Calculated properties

monoclinic Ba2N2Te (C2/m, #12) was studied in HISS, where its V/N equals 27.6 Å³/atom.
rhombohedral CdPbF6 (R-3, #148) (at the lattice parameters of ZnPbF6) was studied in HSE, where its theoretical energy band gap equals 4.39 eV.